Computed values

1. polar orthorhombic (Pca21) Hf0.75Zr0.25O2 with Ga on 12.5% of the cation sites and compensating vacancies on 3.12% of the O sites, stress-free, one quasi-random Hf21Zr7Ga4O62 cell: hybrid DFT (HSE06) (remark: not checked against measurements; the polar phase is strongly distorted) unit-cell edge length a 5.261 Å, b-axis length 5.018 Å, c-axis length 5.065 Å
2. polar orthorhombic HfO₂ (space group Pca2_1) with 6.25% of the cations replaced by Ca and 6.25% by W, cell and ions relaxed to zero stress, single Hf₂₈Ca₂W₂O₆₄ SQS cell: r2SCAN+rVV10 (remark: not checked against measurements) unit-cell edge length a 5.235 Å, b-axis length 5.027 Å, c-axis length 5.056 Å
3. cubic InAs (#216), held under 2 GPa of isotropic tension: RPBE lattice parameter along the a axis 6.365 Å; vs experimental value: InAs (cubic, F-43m) at ambient pressure: a = 6.058 Å
4. B1-phase GaN with Li occupying 8.33% and P occupying 8.33% of cation sites, cell and ions relaxed to zero stress, single Ga₄₀Li₄P₄N₄₈ SQS cell: r2SCAN+rVV10 (remark: not checked against measurements) unit-cell edge length a 4.230 Å
5. Hf₀.₇₅Zr₀.₂₅O₂:Ti (Pca2₁, Ti on 6.25% of cation sites), cell and ions relaxed to zero stress, single Hf₂₃Zr₇Ti₂O₆₄ SQS cell: DFT (PBEsol) (remark: not checked against measurements) unit-cell edge length a 5.225 Å, b-axis length 5.006 Å, c-axis length 5.034 Å
6. layered hexagonal ZnO alloyed with Na and Al (4.17% and 4.17% of the cation sublattice, respectively), flat layers imposed, cell and ions relaxed to zero stress, single Zn₄₄Na₂Al₂O₄₈ SQS cell: DFT (PBEsol) (remark: not checked against measurements) unit-cell edge length a 3.418 Å, c-axis length 4.462 Å
7. polar orthorhombic HfO₂ (space group Pca2_1) with 9.38% of the cations replaced by Ga and 9.38% by V, cell and ions relaxed to zero stress, single Hf₂₆Ga₃V₃O₆₄ SQS cell: DFT (r2SCAN) (remark: not checked against measurements) unit-cell edge length a 5.319 Å, b-axis length 4.978 Å, c-axis length 5.035 Å
8. layered hexagonal GaN alloyed with Mg and W (6.25% and 2.08% of the cation sublattice, respectively), flat layers imposed, cell and ions relaxed to zero stress, single Ga₄₄Mg₃WN₄₈ SQS cell: DFT (r2SCAN) (remark: not checked against measurements) unit-cell edge length a 3.323 Å, c-axis length 4.708 Å
9. layered hexagonal (held flat) GaN with Sr on 4.17% of the cation sites and Ti on 4.17% of the cation sites, stress-free, one quasi-random Ga44Sr2Ti2N48 cell: DFT (PBEsol) (remark: not checked against measurements) unit-cell edge length a 3.354 Å, c-axis length 4.706 Å
10. rutile-type TiO₂ with 1 Sb on the Ti sublattice and 1 N on the O sublattice per 16-formula-unit cell, lowest-total-energy arrangement found, relaxed lattice and positions, Fmm2, b ≥ a in ideal rutile axes: r2SCAN+rVV10 (remark: not checked against measurements) unit-cell edge length a 4.595 Å, cell length b 4.595 Å, cell length c 2.968 Å, cell volume divided by the number of formula units 31.34 Å3, maximum lattice angle deviation from 90° 0.2 deg
11. Hf₀.₂₅Zr₀.₇₅O₂:Mg (Pca2₁, 3.12% cation-site substitution, 1.56% of O sites vacant for charge balance), cell and ions relaxed to zero stress, single Zr₂₄Hf₇MgO₆₃ SQS cell: DFT (PBEsol) (remark: not checked against measurements) unit-cell edge length a 5.241 Å, b-axis length 5.041 Å, c-axis length 5.075 Å
12. BaTiO₃ (perovskite, 8 f.u. cell, 6 Sr in place of Ba, 6 Zr in place of Ti), monoclinic Cc, single special quasirandom structure at zero stress, pseudocubic axes a ≤ b ≤ c: r2SCAN+rVV10 (remark: not checked against measurements) unit-cell edge length a 4.074 Å, cell length b 4.074 Å, cell length c 4.089 Å, cell volume divided by the number of formula units 67.86 Å3
13. a (100) superlattice of anatase TiO2 and GeO2, 2 and 1 cation planes in turn, stress-free, space group Imma, the ideal anatase cell's axes: DFT (LDA) (remark: not checked against measurements) unit-cell edge length a 3.698 Å, cell length b 3.742 Å, cell length c 9.390 Å, cell volume divided by the number of formula units 32.48 Å3
14. HfO₂:La (Pca2₁, 6.25% cation-site substitution, 1.56% of O sites vacant for charge balance), (001) film, biaxial strain ε = 0%, one quasi-random cation arrangement in a Hf₃₀La₂O₆₃ cell: r2SCAN+rVV10 (remark: not checked against measurements) unit-cell edge length a 5.263 Å, b-axis length 5.043 Å, c-axis length 5.091 Å
15. polar orthorhombic Hf₀.₅Zr₀.₅O₂ (space group Pca2_1) with 3.12% of the cations replaced by Sr and 6.25% by Ta, cell and ions relaxed to zero stress, single Zr₁₅Hf₁₄Ta₂SrO₆₄ SQS cell: DFT (LDA) (remark: not checked against measurements) unit-cell edge length a 5.206 Å, b-axis length 5.004 Å, c-axis length 5.023 Å
16. Hf₀.₂₅Zr₀.₇₅O₂:La (Pca2₁, 6.25% cation-site substitution, 1.56% of O sites vacant for charge balance), cell and ions relaxed to zero stress, single Zr₂₃Hf₇La₂O₆₃ SQS cell: DFT (PBEsol) (remark: not checked against measurements) unit-cell edge length a 5.279 Å, b-axis length 5.068 Å, c-axis length 5.109 Å
17. polar orthorhombic Hf₀.₅Zr₀.₅O₂ (space group Pca2_1) with 6.25% of the cations replaced by Al and 6.25% by Ta, (001) film, biaxial strain ε = 0%, one quasi-random cation arrangement in a Hf₁₄Zr₁₄Al₂Ta₂O₆₄ cell: DFT (r2SCAN) (remark: not checked against measurements) unit-cell edge length a 5.274 Å, b-axis length 5.010 Å, c-axis length 5.053 Å
18. perovskite SrHfO3 with 1 Zn for Hf and 1 O vacancy in 8 formula units, lowest arrangement found, stress-free, space group P1, pseudocubic axes a ≤ b ≤ c: DFT (PBEsol) (remark: not checked against measurements) unit-cell edge length a 4.059 Å, cell length b 4.061 Å, cell length c 4.066 Å, cell volume divided by the number of formula units 67.02 Å3, average cation–anion–cation bond angle between linked octahedra 157.0 deg, maximum lattice angle deviation from 90° 0.3 deg
19. calcium-substituted bulk AlN in the graphite-like hexagonal phase (sheets held planar, 6.25% of cations substituted, compensated by removing 2.08% of the nitrogen), cell and ions relaxed to zero stress, single Al₄₅Ca₃N₄₇ SQS cell: r2SCAN+rVV10 (remark: not checked against measurements) unit-cell edge length a 3.334 Å, c-axis length 4.187 Å
20. Co-substituted wurtzite ZnO (4.17% cation-site substitution), cell and ions relaxed to zero stress, single Zn₄₆Co₂O₄₈ SQS cell: DFT (r2SCAN) (remark: not checked against measurements) unit-cell edge length a 3.236 Å, c-axis length 5.213 Å
21. layered hexagonal (held flat) Al0.67Sc0.33N with Hf on 2.08% of the cation sites and C on 2.08% of the anion sites, stress-free, one quasi-random Al31Sc16HfCN47 cell: DFT (PBEsol) (remark: not checked against measurements) unit-cell edge length a 3.446 Å, c-axis length 4.289 Å
22. zinc-blende ZnO doped with 4.17% Na on the cation sublattice and compensated by 2.08% vacancies on the O sublattice, cell and ions relaxed to zero stress, single Zn₄₆Na₂O₄₇ SQS cell: DFT (LDA) (remark: not checked against measurements) unit-cell edge length a 4.512 Å
23. B1-phase AlN with Be occupying 4.17% and Sn occupying 4.17% of cation sites, cell and ions relaxed to zero stress, single Al₄₄Be₂Sn₂N₄₈ SQS cell: DFT (r2SCAN) (remark: not checked against measurements) unit-cell edge length a 4.066 Å
24. rutile-type TiO₂ with 1 Ga on the Ti sublattice and 1 Cl on the O sublattice per 16-formula-unit cell, lowest in energy of the arrangements tried, relaxed to σ_ij = 0, Cm space group, indexed on the ideal rutile cell with a ≤ b: r2SCAN+rVV10 (remark: not checked against measurements; the rutile cell can't hold a distortion that may lower it) unit-cell edge length a 4.633 Å, cell length b 4.633 Å, cell length c 2.963 Å, cell volume divided by the number of formula units 31.78 Å3, maximum lattice angle deviation from 90° 1.9 deg
25. anatase polymorph of TiO₂ doped substitutionally with 1 In (for Ti) and interstitially with 1 H per 16 formula units, lowest-energy config. found, stress = 0, SG Pm, ideal anatase axes a ≤ b: DFT (PBEsol) (remark: not checked against measurements) unit-cell edge length a 3.775 Å, cell length b 3.810 Å, cell length c 9.656 Å, cell volume divided by the number of formula units 34.72 Å3, maximum lattice angle deviation from 90° 0.1 deg
26. layered hexagonal AlN alloyed with Be and Zr (4.17% and 4.17% of the cation sublattice, respectively), flat layers imposed, cell and ions relaxed to zero stress, single Al₄₄Be₂Zr₂N₄₈ SQS cell: DFT (PBEsol) (remark: not checked against measurements) unit-cell edge length a 3.307 Å, c-axis length 4.186 Å
27. rock salt ZnO with Co on 8.33% of the cation sites, stress-free, one quasi-random Zn44Co4O48 cell: r2SCAN+rVV10 (remark: not checked against measurements) unit-cell edge length a 4.252 Å
28. layered hexagonal (held flat) AlN with Ca on 8.33% of the cation sites and Hf on 8.33% of the cation sites, clamped to the wurtzite phase's (0001) plane at +3% biaxial strain, one quasi-random Al40Ca4Hf4N48 cell: DFT (r2SCAN) (remark: not checked against measurements) unit-cell edge length a 3.303 Å, c-axis length 4.402 Å
29. rock salt GaN with Cr on 25% of the cation sites, stress-free, one quasi-random Ga36Cr12N48 cell: DFT (LDA) (remark: not checked against measurements; an electronic state is unsure) unit-cell edge length a 4.167 Å
30. wurtzite ZnO with Li on 16.7% of the cation sites and Ga on 16.7% of the cation sites, stress-free, one quasi-random Zn32Li8Ga8O48 cell: DFT (r2SCAN) (remark: not checked against measurements) unit-cell edge length a 3.214 Å, c-axis length 5.144 Å
31. cubic zinc-blende AlN with 8.33% of the cations substituted by Sr and 8.33% by Sn, cell and ions relaxed to zero stress, single Al₄₀Sr₄Sn₄N₄₈ SQS cell: r2SCAN+rVV10 (remark: not checked against measurements) unit-cell edge length a 4.502 Å
32. layered hexagonal AlN alloyed with Ca and Hf (16.7% and 16.7% of the cation sublattice, respectively), flat layers imposed, pinned to the wurtzite polymorph's (0001) surface mesh, biaxial in-plane strain of -2%, cation disorder from a single Al₃₂Ca₈Hf₈N₄₈ SQS: DFT (PBEsol) (remark: not checked against measurements) unit-cell edge length a 3.237 Å, c-axis length 4.735 Å